Task: estimate the r2SCAN+rVV10 result for Ca2S5Y2 (Amm2) (remark: the crystal is unstable).
Answer: reaction energy for loss of solid sulfur 1.59 eV per S atom

Task: estimate the r2SCAN+rVV10 result for Lu2S5Sr2 (Amm2) (remark: the crystal is unstable).
Answer: reaction energy for loss of solid sulfur 2.36 eV per S atom